Calculated properties

[RPA@PBEsol//r²SCAN+rVV10] RuCp2 adsorbed on hydroxylated monoclinic HfO2(-111), with 2.3 terminal OH, 2.3 bridging OH and 2.3 H2O per nm², not dissociated, surface concentration 0.76E14 cm-2 (remark: not checked against measurements): E_ads (negative for stable adsorption) = -0.53 eV
[r²SCAN+rVV10] AlCl₃ on an a-SiO₂ slab with a surface density of 4.1 F per nm², not dissociated, surface concentration 0.69E14 cm-2 (remark: not checked against measurements; one small patch, and a learned potential made the glass; counts from the monomer, though the vapour can be largely dimers; the surface is metastable, as it has a lower form): E_ads (negative for stable adsorption) = -0.89 eV